First-principles data

compound	space group	functional	remark	ΔH_f [eV atom⁻¹]
Ti4Pd	I4/mmm	PBEsol	-	-0.25
Ca₂CN₂F₂	P3̄m1, No. 164	LDA	doubtful: it includes the strain energy of another functional's geometry	-2.39
Ru₃RhAl₄	Cmmm, No. 65	BEEF-vdW	-	-0.80
HfGeP	P4/nmm, No. 129	PET-MAD-S 1.6 (machine-learned potential)	-	-0.81
Ta₃Fe₃Ni₃Al₂Ga	Imm2, No. 44	MS-PBEl	doubtful: it includes the strain energy of another functional's geometry	-0.41
V4GaSi	P4/mmm	PBEsol	-	-0.37
ScLaAgCu	F-43m	r2SCAN+SOC	-	-0.14
TaNb₂AsSb₂	Imm2, No. 44	r²SCAN	-	-0.31
Pb2SiGe2	Cm	BEEF-vdW	-	0.29
Cu₂PbSe₂Te	Imm2, No. 44	r²SCAN	-	-0.22
MgCd3Te2SSe	Pm	MS1	-	-0.69
Li₂YBiTe₄	P2/m, No. 10	HSE06	-	-1.05
Ba3Al3Ge2SbO14	P321	optB86b-vdW	doubtful: it includes the strain energy of another functional's geometry	-2.74
Rb₂HfCl₂I₄	C2/m, No. 12	WC	doubtful: it includes the strain energy of another functional's geometry	-1.59
MgZn4O5	I4/m	SevenNet-l3i5 (machine-learned potential)	-	-1.58
SrPbAlNbO₆	F4̄3m, No. 216	LDA	-	-2.96